Computed values

| Compound | Space group | Theory | States at the Fermi level [per eV per atom] |
|---|---|---|---|
| YbMnGe | Pnma | r2SCAN | 0.61 |